When K3PrBi2Se6 (C2/m) is calculated with r²SCAN+rVV10, the number of electrons in occupied 4p states per Se atom is 4.8 and the mean energy of the filled selenium 4p states measured from the valence band edge is -1.39 eV.